Simulation summary

Task: estimate the DD-r²SCAN result for W on Hf's site next to Y on Zr's site in HfZrO4 (Pc) (an ordered alloy, in its lowest form at each charge) (remark: not checked against measurements).
Answer: relaxation volume (charge +1, Fermi level at the valence band top) 2.3 Å³, relaxation volume (charge +1, Fermi level at the conduction band bottom) 4.4 Å³, slope of the formation energy with tensile biaxial strain in the (001) plane (charge +1, Fermi level at the valence band top) -54 meV/% and slope of the formation energy with tensile strain under uniaxial stress along [100] (charge +1, Fermi level at the valence band top) -49 meV/%

Q: What does BEEF-vdW on rev-vdW-DF2 geometries give for an ordered monolayer of the amine C8H19N (R-NH2 → RNH2*, R = octyl) on clean rutile GeO<sub>2</sub>(110) slab (4.2 molecules/nm², 3 per cell) (remark: not checked against measurements; sensitive to the slab's thickness; not every molecule is bonded to the surface)?
A: The reaction energy per molecule (from the uncoated surface and the gas, negative if favourable) is -1.61 eV.

Task: estimate the LAK on r²SCAN geometries result for an O atom (bonded to 3 In and 1 Ga; 2.99 Å from the defect) at an O vacancy holding one H (charge +1; as H on metal; the missing O was bonded to 2 In and 2 Ga; nearest metals Ga at 2.0 Å, In at 2.0 Å, In at 2.2 Å, Ga at 2.5 Å and Ga at 3.7 Å) in a-InGaO (In:Ga = 2:1) (remark: such values missed their lab check; a learned potential made the glass).
Answer: quadrupole coupling C_Q of ¹⁷O 1.80 MHz

Q: What does optB88-vdW//rev-vdW-DF2 give for the reaction HCHO* → HCO* + H* on Ru(0001) precovered with 11.8 O per nm² (1.02 nm² cell) (remark: the same calculation in rev-vdW-DF2 missed its lab check on clean surfaces' barriers; the barrier may be too high, as the path starts above the reactants' lowest state)?
A: The activation barrier from the adsorbed reactant is 0.71 eV, the reverse activation barrier from the separately adsorbed products is 0.67 eV and the energy of the transition state less that on the clean surface, both relative to the gas is 1.40 eV.

Q: What does collision-limit rate theory on ωB97M-V//ωB97X-D3(BJ) give for the abstraction reaction SiH(CH<sub>3</sub>)<sub>3</sub> + Br → SiH(CH<sub>2</sub>)(CH<sub>3</sub>)<sub>2</sub> + HBr in the gas phase (remark: no saddle was found, and the real rate may be far lower; a second search found a slower path, over a saddle)?
A: The log10 of an upper bound on the rate constant in cm³ molecule⁻¹ s⁻¹ (100 °C, high-pressure limit) is -16.5, the log10 of an upper bound on the rate constant in cm³ molecule⁻¹ s⁻¹ (200 °C, high-pressure limit) is -14.5, the log10 of an upper bound on the rate constant in cm³ molecule⁻¹ s⁻¹ (300 °C, high-pressure limit) is -13.2 and the log10 of an upper bound on the rate constant in cm³ molecule⁻¹ s⁻¹ (400 °C, high-pressure limit) is -12.3.

Task: estimate the RPBE-D3//r²SCAN+rVV10 result for BF<sub>3</sub>/fluorinated rutile-SnO<sub>2</sub>(110) (F_t 4.7 nm⁻², F_br 4.7 nm⁻²) (molecularly adsorbed at 0.78 per nm²) (remark: not checked against measurements; depends on the slab's thickness).
Answer: adsorption energy (negative if bound) -0.18 eV

Task: estimate the DFT-LDA result for cerium-doped wurtzite ZnO (2.08% of the cation sites) with 2.08% compensating cation vacancies (σ = 0, Zn<sub>46</sub>CeO<sub>48</sub> SQS (one configuration), lowest path found for P reversal of 48 f.u., no constraint on the path) (remark: not checked against measurements).
Answer: switching barrier 60.4 meV per formula unit

Task: estimate the HISS result for interstitial O near the a-SiO<sub>2</sub>/a-InGaZnO<sub>4</sub> interface (on the a-SiO<sub>2</sub> side, 1.8 Å from interface 1, bonds to Si: 2 at charge +2, 2 at charge -2) (remark: one site in one model; a metastable level in HSE06; the same calculation in HSE06 missed its lab check).
Answer: transition level above valence band of amorphous InGaZnO4 (0/-1) 2.77 eV and transition level above valence band of amorphous InGaZnO4 (-1/-2) 2.71 eV

Q: What does r²SCAN+rVV10 give for a 2-atom Bi cluster on bare WC(0001), ending in W (lowest form found, unreacted with the surface) (remark: this method missed its lab check)?
A: The binding energy per atom against isolated adatoms (positive if bound) is -0.05 eV, the energy to detach one atom as an isolated adatom is -0.09 eV and the binding energy per atom against free atoms (positive if bound) is 4.14 eV.

Task: estimate the ωB97M-V//ωB97X-D3(BJ) result for the gas-phase abstraction RuH2(PF3)4 + H → RuH(PF3)4 + H2 (remark: this method missed its lab check on transition metals' reaction enthalpies).
Answer: reaction enthalpy at 298 K -105.9 kJ/mol, Gibbs energy of reaction at 100 °C and 1 bar -113.5 kJ/mol, Gibbs energy of reaction at 200 °C and 1 bar -115.6 kJ/mol, Gibbs energy of reaction at 300 °C and 1 bar -117.5 kJ/mol and Gibbs energy of reaction at 400 °C and 1 bar -119.4 kJ/mol

Task: estimate the rev-vdW-DF2 result for the decomposition of SiF<sub>2</sub>I* into SiF<sub>2</sub>* and I* over the Mo/Si-terminated (110) facet of MoSi<sub>2</sub> in its tetragonal phase (remark: not checked against measurements).
Answer: reaction energy (each species adsorbed separately) 0.16 eV

Task: estimate the HSE result for an O vacancy near the interface of Si2N2O on Si(001) (1.9 Å into the amorphous Si2N2O from interface 1, at a site bonded to 2 Si) (remark: one site in one model; this method missed its lab check).
Answer: isotropic Si-29 hyperfine coupling of the atom with the most spin (charge state +1) -898.9 MHz

Task: estimate the GGA-PBEsol result for interstitial germanium diffusion in zircon (ZrSiO<sub>4</sub>) (path: the lowest for long-range travel along one line, charge +4) (remark: depends on the cell's size; a rival form or path lies close; not checked against measurements).
Answer: migration volume (positive if pressure raises the barrier) -2.6 Å³, slope of the migration barrier with tensile biaxial strain in the (001) plane -1 meV/%, slope of the migration barrier with tensile strain under uniaxial stress along [100] (minimum over orientations) -73 meV/% and slope of the migration barrier with tensile strain under uniaxial stress along [100] (maximum over orientations) 72 meV/%

Task: estimate the ωB97M-V//ωB97X-D3(BJ) result for the gas-phase ion-pair formation e⁻ + MoCl5(OSiMe3) → MoCl5⁻ + OSiMe3⁺ (rearranged) + e⁻ (remark: not checked against measurements; far from the other functionals).
Answer: thermochemical threshold energy at 0 K 3.86 eV

Task: estimate the B3LYP-D4/C-PCM with no outer waters result for [Hf(C<sub>6</sub>H<sub>6</sub>NO<sub>6</sub>)(OH)(H<sub>2</sub>O)<sub>3</sub>] (solvent: water) (dodecahedral, singlet, ligand bound by 1 amine N and 3 carboxyl O; ligand, in any protonation state: nitrilotriacetate).
Answer: shortest bond length from Hf to the ligand's carboxyl O 2.139 Å, longest bond length from Hf to the ligand's carboxyl O 2.189 Å, bond length from Hf to the ligand's amine N 2.476 Å, bond length from Hf to hydroxide 2.026 Å, shortest bond length from Hf to water 2.278 Å and longest bond length from Hf to water 2.366 Å

Task: estimate the PBEsol ΔSCF on r²SCAN+rVV10 geometries result for a Cl atom (bonded to 3 Mo of the surface; one of 2 alike) of reacted AlMeCl2 (split into CH3Al (on Mo) and 2 × Cl (on Mo)) on bare Mo(110) (coverage 0.89 per nm²) (remark: its lab check passed, but had no case like this; other products may be lower).
Answer: core-level Cl 2p3/2 binding energy (from the Fermi level, calibrated to one measured line) 199.54 eV

Q: What does LAK on r²SCAN geometries give for a Zn atom (bonded to 5 O at 1.98 to 2.30 Å) in amorphous In-Ga-Zn-O (In:Ga:Zn = 3:2:1) (quenched sample no. 5, free of defects) (remark: such values missed their lab check; a learned potential made the glass)?
A: The quadrupole coupling C_Q of ⁶⁷Zn is 18.8 MHz.

Task: estimate the r²SCAN ΔSCF on r²SCAN+rVV10 geometries result for an S atom (bonded to H and C, and to Hf of the surface) of intact adsorbed EtSH on a-HfO<sub>2</sub> (6.7 F/nm²) (adsorbed at an areal density of 0.84/nm²) (remark: its lab check passed, but had no case like this; one small patch, and a learned potential made the glass; the surface is metastable, as it has a lower form).
Answer: core-level S 2p3/2 binding energy (from the vacuum level of the adsorbate-free surface, calibrated to one measured line) 169.60 eV

Task: estimate the r²SCAN+rVV10 result for cluster of 2 Pd atoms on Pt(111) (lowest-energy structure lying parallel to the surface) (remark: the program warned about an electronic state).
Answer: shortest Pd-Pd distance within the cluster 2.74 Å, shortest distance to a surface Pt atom 2.57 Å, net Bader charge on the cluster 0.21 e, net Hirshfeld spin moment on the cluster 0.0 μB and adhesion energy against the free cluster frozen in this shape (positive if bound) 6.39 eV

Task: estimate the LAK on r²SCAN geometries result for an O atom (neighbours In at 2.05 Å (which has 5 O), In at 2.09 Å (6 O), In at 2.11 Å (6 O); 2.95 Å from the defect) at interstitial H (charge -1; as H on metal; nearest metals Zn at 1.7 Å, In at 1.9 Å, Zn at 2.9 Å, Zn at 3.4 Å and Ga at 3.5 Å) in amorphous In-Ga-Zn oxide (In:Ga:Zn = 2:1:3) (remark: such values missed their lab check; a learned potential made the glass; usually not the lowest form at this charge; includes a lasting rearrangement of the glass).
Answer: quadrupole coupling C_Q of ¹⁷O 4.01 MHz and field-gradient asymmetry η 0.39

Q: What does r²SCAN on HSE06 geometries give for Zr<sub>Ga</sub> in gallium(III) phosphide (GaP) (charge -1, spin 1, about Td symmetry, nucleus: P with 4 Ga at 2.35 to 2.37 Å, 4.53 Å from the atom with the most spin, mean of 12 alike)?
A: The net spin on the atom (in its Voronoi cell) is 0.009 electrons.

Q: What does CCSD(T)//ωB97X-D3(BJ) give for the gas-phase ligand exchange SiH3I + BH3 → SiH4 + BH2I (remark: not checked against measurements; its basis overbinds saddles with such heavy atoms, so the barrier is probably too low)?
A: The activation enthalpy at 298 K (from separated reactants, singlet path) is 46.8 kJ/mol.

Task: estimate the PBE0-D3(BJ)//ωB97X-D3(BJ) result for the gas-phase protolysis Ti(CH3)Cl3 + H2O2 → Ti(OOH)Cl3 + CH4 (remark: the same calculation in ωB97M-V missed its lab check on activation energies).
Answer: activation enthalpy at 298 K (from separated reactants, singlet path) 22.5 kJ/mol

Task: estimate the CCSD(T)//ωB97X-D3(BJ) result for neutral loss of NH<sub>3</sub> on electron ionization of gaseous SnF<sub>4</sub>(NH<sub>3</sub>) (products: SnF<sub>4</sub>⁺ + NH<sub>3</sub> + 2 e⁻) (remark: not checked against measurements).
Answer: thermochemical threshold energy at 0 K 15.52 eV

Q: What does transition-state theory with Eckart tunneling on ωB97M-V//ωB97X-D3(BJ) give for the gas-phase abstraction Nb(N(CH3)2)5 + H → Nb(CH3NCH2)(N(CH3)2)4 + H2 (remark: not checked against measurements)?
A: The log10 of the reaction probability per collision (100 °C, high-pressure limit) is -3.5, the log10 of the reaction probability per collision (200 °C, high-pressure limit) is -3.2, the log10 of the reaction probability per collision (300 °C, high-pressure limit) is -3.0 and the log10 of the reaction probability per collision (400 °C, high-pressure limit) is -2.8.

Task: estimate the r²SCAN ΔSCF on r²SCAN+rVV10 geometries result for a V atom (in C4H13N2OV; bonded to 2 N and O, and to O of the surface) of the adsorbed product of the step O-V(NMe2)3* + H2O → O-V(NMe2)2(OH)* + HNMe2 (earlier: V(NMe2)4 binds at O-H and loses NMe2 as HNMe2) on low-cristobalite SiO<sub>2</sub> (101) facet terminated by single silanols at 4.9/nm² (adsorbed at an areal density of 0.61/nm²) (remark: not checked against measurements; the product may have lower forms; about the mean of a spin-split line; less sure for a transition metal in a compound).
Answer: initial-state part of the V 2p3/2 shift (relative to V bonded to O and 3 Cl in gaseous VOCl3) -2.61 eV

Q: What does HSE06 ΔSCF on r²SCAN+rVV10 geometries give for a Ga atom (in C2H6Ga; bonded to 2 C, and to Si of the surface) of reacted GaMe3 (split into C2H6Ga (on Si) and CH3 (on Si)) on unpassivated Si(111) surface in the 2×2 adatom–rest-atom structure (adsorbed at an areal density of 0.65/nm²) (remark: not checked against measurements; the real surface's full reconstruction is left out; other products may be lower)?
A: The core-level Ga 2p3/2 binding-energy shift (relative to Ga bonded to 3 C in gaseous GaMe3) is -1.11 eV.

Q: What does RPBE give for S diffusion along the coincidence interface of Rh(111) with Si-terminated 3C-SiC(111) (matched at 4:3 surface cells, rotated by 30°, SiC strained by 0.7% and 0.7%) (remark: the same calculation in r2SCAN missed its lab check; an idealized interface)?
A: The energy of the substitutional S above the most stable state of S there is 0.00 eV, the energy of the pair of substitutional S and a vacancy on Rh sites above the most stable state of S there is 0.85 eV and the energy of the S interstitial or interstitialcy above the most stable state of S there is 0.49 eV.

Q: What does RPBE//rev-vdW-DF2 give for the reaction Zr(CH3CH(CH2)CH3)I3* → Zr(CH3C(CH2)CH3)I3* + H* on Al-terminated D023-ZrAl3(110) (remark: this method puts whole depositions too far uphill)?
A: The reaction energy (each species adsorbed separately) is 0.20 eV.

Q: What does PBE0-D3(BJ)/SMD//B3LYP-D4 give for Si–Ge bond cleavage in Si(GeH<sub>3</sub>)(OH)<sub>2</sub>-GeH<sub>3</sub> (a cluster model of SiGe) by F⁻ in aqueous solution (no extra explicit H2O, [etchant] = 1 M, associative mechanism) (remark: this method missed its lab check; with so few waters the separated reactants lie too high, so the etchant seems too reactive)?
A: The Gibbs energy of the reactant complex relative to the separated reactants (25 °C) is -44.0 kJ/mol, the Gibbs energy of the first transition state relative to the separated reactants (Si-F forms, 25 °C) is -16.2 kJ/mol, the Gibbs energy of the first intermediate relative to the separated reactants (adduct, 25 °C) is -53.2 kJ/mol, the Gibbs energy of the second intermediate relative to the separated reactants (with the bond broken and a new group on the center, 25 °C) is -67.6 kJ/mol, the Gibbs energy of the third transition state relative to the separated reactants (H transfer, 25 °C) is -56.8 kJ/mol and the Gibbs energy of the product complex relative to the separated reactants (25 °C) is -111.7 kJ/mol.

Task: estimate the finite-field PBEsol result for those unreacted O-H bonds that were held in place (5 per cell) around the step O-H* + SiMe3(NMe2) → O-SiMe3* + HNMe2 on In<sub>2</sub>O<sub>3</sub>(111) (bixbyite, hydroxylated, 3.4 bridging OH/nm²) (cell area 1.8 nm²) (remark: not checked against measurements; each bond is taken as a local mode).
Answer: summed infrared intensity of their stretches (before the step, field normal to the surface) 80 km/mol

Task: estimate the r²SCAN ΔSCF on r²SCAN+rVV10 geometries result for a surface Al atom (bonded to 8 Al, and to Co of the adsorbate; 0.1 Å below the adsorbate-free surface's top heavy atom; one of 2 alike) beside the adsorbed product of the step Co(C5H5)(CO)* → Co(C5H5)* + CO* (earlier: CoCp(CO)2 dissociates at its bond to CO) on clean Al(111) (adsorbed at an areal density of 0.91/nm²) (remark: its lab check passed, but had no case like this; the product may have lower forms).
Answer: core-level Al 2p3/2 binding energy (from the Fermi level, calibrated to one measured line) 72.28 eV, core-level Al 2p3/2 binding-energy shift (relative to the substrate's own line) -0.37 eV, initial-state part of the Al 2p3/2 shift (relative to the substrate's own line) -0.44 eV and final-state (screening) part of the Al 2p3/2 shift (relative to the substrate's own line) 0.07 eV